monoanion [MoO2(C3H2O4)(C3H3O4)(H2O)]⁻ in water solution, distorted octahedral, singlet, ligand bound by 3 carboxyl O, protonated at carboxyl O; ligand, in any protonation state: malonate by B3LYP-D4/C-PCM with no outer waters => shortest Mo–ligand bond distance among the carboxyl O donors 1.983 angstrom, greatest interatomic distance between molybdenum and a carboxyl oxygen bonded to it 2.097 angstrom, shortest Mo=O distance 1.696 angstrom, longest bond from Mo to an oxo ligand 1.706 angstrom, length of the Mo–O(aqua) bond 2.385 angstrom